At the DFT-PBEsol level, ZnSc2Se2Te2 in C2 shows a calculated density of 4.474 g/cm³, a ⟨dNN⟩ of 2.549 Å, a unit cell dimension a of 8.389 Å, a lattice constant b of 11.87 Å, a lattice constant c of 5.758 Å and an interaxial angle β in the conventional cell of 132.6 deg. According to PBE+D3(BJ), VWS2Se2 in P3m1 has a calculated density of 6.956 g/cm³, a ⟨dNN⟩ of 2.418 Å, a unit cell dimension a of 3.215 Å, a lattice constant c of 12.19 Å and an average distance from the V site to its 6 nearest neighbors of 2.410 Å. At the DFT-PBEsol level, Ga2PAs in F-43m shows a calculated density of 4.772 g/cm³, a ⟨dNN⟩ of 2.383 Å and a unit cell dimension a of 11.10 Å. At the DFT-r2SCAN level, In2NP in P3m1 shows a calculated density of 5.591 g/cm³, a ⟨dNN⟩ of 2.276 Å, a unit cell dimension a of 3.842 Å, a lattice constant c of 6.378 Å and an avg. 1NN shell distance (In site) of 2.264 Å. At the DFT-PBEsol level, Cr3CoAs4 in P2/m shows a calculated density of 7.217 g/cm³, a ⟨dNN⟩ of 2.429 Å, a unit cell dimension a of 5.380 Å, a lattice constant b of 3.564 Å, a lattice constant c of 6.176 Å and an interaxial angle β in the conventional cell of 90.08 deg. At the DFT-PBE level, Nb5P6 in P63/mcm shows a calculated density of 5.787 g/cm³, a ⟨dNN⟩ of 2.508 Å, a unit cell dimension a of 6.078 Å, a lattice constant c of 11.67 Å and an average distance from the P site to its 5 nearest neighbors of 2.525 Å. At the DFT-PBEsol level, ordered Al0.5Ga0.5As in Ima2 shows a calculated density of 4.486 g/cm³, a ⟨dNN⟩ of 2.455 Å, a unit cell dimension a of 8.022 Å, a lattice constant b of 8.021 Å and a lattice constant c of 11.35 Å. According to DFT-PBEsol, ordered Sn1.5Si0.5Pb in P3m1 has a calculated density of 6.471 g/cm³, a ⟨dNN⟩ of 2.743 Å, a unit cell dimension a of 4.570 Å, a lattice constant c of 11.33 Å and an average distance from the Pb site to its 4 nearest neighbors of 2.856 Å.